First-principles data

When Ca4SeSF4 [C2/m] is calculated with SCAN+rVV10, the excess enthalpy over a mechanical mixture of P-3m1 Ca2SF2 and P-3m1 Ca2SeF2 is 4.299 meV atom⁻¹.